Computed values

Q: What does B3LYP-D4/C-PCM with no outer waters give for aqueous [Cu(C2H3N3)2]⁺ (linear, singlet, ligand bound by 2 ring N, protonated at ring N ×2; ligand, in any protonation state: 1,2,4-triazole)?
A: The highest harmonic frequency is 3581 cm⁻¹.